Calculated properties

Formula; Symmetry; Theory; Calculated bandgap [eV]; expt.
monoclinic germanium(IV) oxide; C2/m; DFT-LDA; 2.0; GeO2 (amorphous): optical gap = 5.63 eV